O vacancy with 2 added H atoms near the amorphous Al2O3/amorphous InGaZn4O7 interface, z = 0.2 Å into amorphous InGaZn4O7, with z = 0 at interface 2 by r²SCAN (remark: one site in one model; a lower structure may be missing; includes a wider rearrangement of the stack; not checked against measurements) => H binding energy, positive when bound, referenced to 2 separate H_i 6.9 Å into a-InGaZn4O7, EF at the CBM of a-InGaZn4O7 -0.35 eV